DFT results

Formula	System	Method	Remark	IAO-derived net atomic charge q(F) in the ground state [e]
simulation model 2 of a non-crystalline SiO2 layer over non-crystalline InGaZnO4	added F atom (bonded to 1 Si at 1.64 Å and 1 In at 2.30 Å with an angle of 130°; 0.5 Å into the amorphous SiO2 from the interface) at an O vacancy with added F (charge +1; 0.5 Å into the amorphous SiO2 from the interface) in a stack	HSE06	one small model of the interface; includes a wider rearrangement of the stack	-0.50